compound, case, method, remark, result
bare Co(0001), "ordered monolayer of the alkyne C12H5F17 (R-C≡CH → RCC* + ½ H2, R = 1H,1H,2H,2H-perfluorodecyl), 3.17 molecules per nm², 1 per cell", rev-vdW-DF2, this kind of calculation missed its lab check; such changes were mostly too negative, change in work function on coating 0.10 eV
oxygen vacancy (V_O) close to the interface between amorphous SiO2 and amorphous InGaZnO4, 0.7 Å into the amorphous InGaZnO4 from interface 2, TASK, one site in one model; one charge is only metastable; the glass itself may hold the carrier; includes a wider rearrangement of the stack; an unsure charge correction; a lower structure may be missing; the same calculation in HSE06 missed its lab check, transition level above valence band of amorphous InGaZnO4 (+2/+1) 3.02 eV; transition level above valence band of amorphous InGaZnO4 (+2/0) 2.60 eV
polar orthorhombic (Pca21) HfO2 with Sr on 3.12% of the cation sites and Nb on 6.25% of the cation sites, "stress-free, one quasi-random Hf29Nb2SrO64 cell, uniform polarization reversal through the tetragonal structure", GGA-PBEsol, not checked against measurements, "switching barrier 62.6 meV per formula unit; energy of the reversed state relative to the start, with the dopants left in place -5.7 meV per formula unit; spontaneous polarization (half the charge switched along c) 54.3 μC/cm²"
amorphous In-Ga-Zn oxide (In:Ga:Zn = 10:1:1), "O atom (bonded to 3 In and 1 Zn; 3.52 Å from the defect) at interstitial H (charge -1; as a hydroxyl; nearest metals In at 2.4 Å, In at 2.5 Å, In at 2.7 Å, In at 2.9 Å and Ga at 3.2 Å)", r²SCAN, "such values missed their lab check; a learned potential made the glass; it may ionize in a larger cell; metals trap two of the electrons, and in HSE06 such forms are almost never as stable as charge +1; includes a lasting rearrangement of the glass", quadrupole coupling C_Q of ¹⁷O -3.47 MHz; field-gradient asymmetry η 0.53